DFT results

## intermetallic Sc2MnNi3 (P63/mmc)
DFT-r2SCAN results
bulk modulus: 129 GPa